Q: What does AM05 give for monoclinic Ca₄MnFeN₄ (calcium manganese iron nitride) (Cm) (remark: not the ground state)?
A: The magnetic moment per atom is 0.28 Bohr magnetons per atom.